At the r2SCAN level, V12CrSi3 (Pmmm) shows a resistivity × MFP, worst axis of 18.9 ×10⁻¹⁶ Ω m² and a spin polarization of the current of -24 %.